Simulation summary

TiNbP2 (100) surface (space group Imm2, #44), film 5.0 angstroms in thickness by DFT-PBE → mean nearest-neighbour distance 2.411 angstrom, distance between the top and bottom atomic planes of the slab 3.421 angstrom, smallest interatomic separation 2.268 angstrom
Ti2PBr (11-20) surface (space group P-6m2, #187), film 10.1 angstroms in thickness by DFT-PBE → mean nearest-neighbour distance 2.494 angstrom, distance between the top and bottom atomic planes of the slab 9.316 angstrom, smallest interatomic separation 2.392 angstrom